DFT-r2SCAN run on monoclinic ordered SrTa0.5Nb0.5F7 (space group Pm, no. 6), +1.5% biaxial strain in the (001) plane, other dimensions held finished: calculated minimum vertical band gap = 5.468 eV
DFT-r2SCAN run on monoclinic SnPb5Te6 (space group C2/m, no. 12) finished: calculated minimum vertical band gap = 0.786 eV